Calculated properties

| Formula | Space group | Functional | Remark | Result |
|---|---|---|---|---|
| TlBa2Ta3O10 | P4/mmm | HSE06 | - | calculated least direct gap 3.85 eV |
| orthorhombic BeO4SeTh2 | Pbcm | HSE06 | without LO-TO splitting | highest zone-center phonon 779 cm-1 |